GdO2 [C2/m] by PBEsol+U → cell volume per atom 13.3 Å3/atom
Al3In2P3S3 [No. 25] by DFT-LDA (remark: doubtful: it includes the strain energy of another functional's geometry) → E_f -0.63 eV/atom
CoSi2 [Pnnm] by OFR2 → N(E) within ~0.2 eV of EF 0.361 states/eV per atom, relative energy vs. the I4/mcm polymorph 116.7 meV/atom
W2Nb2S7Se [No. 156], [1-100], [0001] shear strain component = +3.6% by r²SCAN+D3(BJ) → average nearest-neighbor distance 2.445 angstrom, distance from selenium to the closest atom in its first coordination shell 2.570 angstrom, maximum first-shell bond length around selenium 2.574 angstrom
MgNa2SiSe4 [I-42m] by DFT (PBEsol) → computed min. direct gap 1.823 eV
Zn2Ag4Si2SeSTe6 [No. 1] by PBE0 (remark: doubtful) → computed band gap Eg 1.42 eV
Au2LaSbAs [No. 129] by r2SCAN meta-GGA → theoretical density 10.26 g/cc, average nearest-neighbor distance 2.814 angstrom, a 4.823 angstrom, c lattice constant 10.15 angstrom, average distance from the Au site to its first coordination shell 2.698 angstrom
Ca3SiO [No. 62], -2.25% axial strain in the [100] direction by vdW-DF2 → strain energy Es 3.587 meV/atom, uniaxial stress σ (positive in tension) -2.339 GPa
LaCoPb2 [Cmcm] by PET-OMat-S (machine-learned potential) → E_f -0.19 eV/atom
Sc5TiRu8In2 [P2/m] by DFT (PBEsol) (remark: without LO-TO splitting) → top zone-centre optical mode 294 cm⁻¹
AlCoLa2O6 [No. 148] by PBEsol+U → me* 1.26 m_0
K4Ag3AuZr2S8 [C2], +1.6% uniaxial strain along [001], other dimensions held by HSE06 hybrid DFT → me* 0.39 m_0
TiCu2BeTe4 [No. 82] by r2SCAN meta-GGA → theoretical density 5.541 g/cc, average nearest-neighbor distance 2.514 angstrom, a 5.919 angstrom, c lattice constant 11.88 angstrom, average of the 4 shortest interatomic distances from the Ti site 2.639 angstrom
NiCoFe2Mn [No. 42] by r2SCAN meta-GGA → N(E) within ~0.2 eV of EF 0.981 states/eV per atom, DOS spin polarization near EF 6.53 %, maximum spin magnetic moment on a single atom 2.599 μB
MoPO4 [No. 63], at 15 GPa by DFT (PBEsol) (remark: not the ground state) → compression modulus 154 GPa
C3H2F6O4S2 [No. 4], at 1 GPa by HSE06+D3 → maximum first-shell bond length around sulfur 1.420 angstrom, volume strain εV -7.887 %